Simulation summary

[LDA] BaMgAg (P4/nmm, No. 129): density of states within about 0.2 eV of the Fermi energy = 0.795 states/eV per atom